Computed values

DD-r2SCANH with spin-orbit coupling run on CsSbS2 [C2/c] finished: excess of the least direct gap over the band gap by DD-r2SCANH = 0.00 eV
DD-r2SCANH with spin-orbit coupling run on Nb2MoO8 [P21, #4] finished: excess of the least direct gap over the band gap by DD-r2SCANH = 0.05 eV
DD-r2SCANH with spin-orbit coupling run on CdIn2SnP4 [I-42m, #121] finished: excess of the least direct gap over the band gap by DD-r2SCANH = 0.00 eV
DD-r2SCANH with spin-orbit coupling run on HfSnO4 [Pmmm] finished: excess of the least direct gap over the band gap by DD-r2SCANH = 0.00 eV